First-principles data

## Na2Cl3F6 (space group C2/c)
r2SCAN meta-GGA results
electrons per atom (filled shells, Cl 3p): 4.4
band centre from the valence band top (filled shells, Cl 3p): -2.59 eV
electrons per atom (filled shells, F 2p): 5.4
band centre from the valence band top (filled shells, F 2p): -3.35 eV

## BaIrO3 (space group Cmcm)
r2SCAN meta-GGA results
electrons per atom (filled shells, Ba 5p): 5.8
band centre from the Fermi level (filled shells, Ba 5p): -12.17 eV
electrons per atom (filled shells, Ir 5d): 6.7
band centre from the Fermi level (filled shells, Ir 5d): -3.56 eV
electrons per atom (filled shells, O 2p): 4.9
band centre from the Fermi level (filled shells, O 2p): -4.17 eV

## Na4NiTeO6 (space group P-1)
r2SCAN+U results
electrons per atom (filled shells, O 2p): 5.2
band centre from the valence band top (filled shells, O 2p): -2.33 eV

## NbCoRhIr (space group Pmmm)
r2SCAN meta-GGA results
electrons per atom (filled shells, Nb 4d): 4.2
band centre from the Fermi level (filled shells, Nb 4d): -3.49 eV
electrons per atom (filled shells, Co 3d): 7.7
band centre from the Fermi level (filled shells, Co 3d): -2.35 eV
electrons per atom (filled shells, Rh 4d): 8.2
band centre from the Fermi level (filled shells, Rh 4d): -3.19 eV

## Zr2GaSi (space group P21/m)
r2SCAN meta-GGA results
electrons per atom (filled shells, Si 3p): 2.9
band centre from the Fermi level (filled shells, Si 3p): -3.14 eV

## Eu2Zn(BO3)2 (space group C2/m)
r2SCAN meta-GGA results
electrons per atom (filled shells, Eu 5d): 0.8
band centre from the valence band top (filled shells, Eu 5d): -7.06 eV
electrons per atom (filled shells, Eu 4f): 7.0
band centre from the valence band top (filled shells, Eu 4f): -0.22 eV
electrons per atom (filled shells, Zn 3d): 9.9
band centre from the valence band top (filled shells, Zn 3d): -8.48 eV

## Sr2Pt2GaSn3 (space group Cm)
r2SCAN meta-GGA results
electrons per atom (filled shells, Pt 5d): 9.1
band centre from the Fermi level (filled shells, Pt 5d): -3.64 eV
electrons per atom (filled shells, Ga 4s): 1.4
band centre from the Fermi level (filled shells, Ga 4s): -6.25 eV
electrons per atom (filled shells, Ga 4p): 2.4
band centre from the Fermi level (filled shells, Ga 4p): -3.00 eV

## Na2HAsO4 (space group P21)
r2SCAN meta-GGA results
electrons per atom (filled shells, O 2p): 5.0
band centre from the valence band top (filled shells, O 2p): -1.84 eV